Computed values

[HSE06] wolframite-type nickel(II) molybdate (No. 13), -1% biaxial strain parallel to (010) (remark: not the ground state): a = 4.558 Å, cell parameter along the b axis = 5.744 Å, cell parameter along the c axis = 4.801 Å, crystal density = 5.777 g/cm3, average nearest-neighbour interatomic distance = 1.841 Å, smallest first-neighbour distance of nickel = 2.020 Å
[r2SCAN] Al3CuTi2 (No. 166), +0.75% biaxial strain parallel to (11-20): a = 5.176 Å, cell parameter along the c axis = 11.94 Å, crystal density = 4.346 g/cm3, average nearest-neighbour interatomic distance = 2.622 Å, smallest first-neighbour distance of aluminum = 2.483 Å, longest center-to-vertex distance in the Al coordination polyhedron = 2.588 Å